When H in vacancy-containing Pd (c_vac = 8 ppm, T = 125 °C) is calculated with LDA, the migration barrier is 0.323 eV, the trap binding energy Eb is 0.201 eV, the log₁₀ of the apparent Sieverts' constant KS in mol/(m³·√Pa) is 5.10 and the common logarithm of the permeability in mol/(m s √Pa) is -5.449.